Sc4PdAg3 in P4/mmm, tetragonal, (110) slab, film 11.8 angstroms in thickness
functional: optB88-vdW
workfunction: 3.75 eV

GeBiTe3 in P21/m, Si substituting for Bi, 12.5% Si
functional: r2SCAN-L
density of states within about 0.4 eV of the Fermi energy: 0.504 states/eV per atom

Ti4GaC2Se in P-6m2, hexagonal, vanadium incorporated on the titanium sublattice (site 2 of 2), 1 out of 16
functional: DFT-HSE06
substitution energy: 0.67 eV

Pd4Cu3In2 in C2/m, (010) surface, 8.1 Å film
functional: DFT-HSE06
remark: doubtful: it includes the strain energy of another functional's geometry
surface energy: 1.27 J m-2

chalcopyrite CdSiAs2, scandium incorporated on the cadmium sublattice, 1 out of 8
functional: DFT-r2SCAN
remark: doubtful: the moment doesn't fit the electron count, so bands are partly filled on this k-mesh
M_tot per cell: 0.864 Bohr magnetons
maximum site-projected spin moment: 0.385 Bohr magnetons

NiCu2Si in I-4m2, tetragonal, (100) slab, film 3.6 angstroms in thickness
functional: DFT-HSE06
calculated band-gap energy: 0.00 eV

Li5CuO4 in C2/m
functional: WC
calculated band-gap energy: 0.90 eV

Ti2Rh in I4/mmm, tetragonal, tantalum incorporated on the titanium sublattice, 1 out of 18
functional: DFT-PBEsol
substitution energy: 0.43 eV

Ti3Fe in Pm-3n
functional: MACE-MPA-0 (machine-learned potential)
volume: 15.0 Å³/atom

V4AuAsN2 in P-6m2, hexagonal
functional: DFT-r2SCAN
formation enthalpy: -0.78 eV/atom

ordered Ge0.625Si0.375 in Pm, monoclinic, neutral silicon on the germanium site (site 5 of 5), supercell size: 32 atoms
functional: DFT-r2SCAN
mean outward relaxation of the nearest neighbours around the defect: -0.035 Å
largest displacement of a host atom: 0.035 Å

IrSb2 in P21/c, monoclinic, (001) slab, film 9.1 angstroms in thickness
functional: rMS-RPBEl
workfunction: 4.48 eV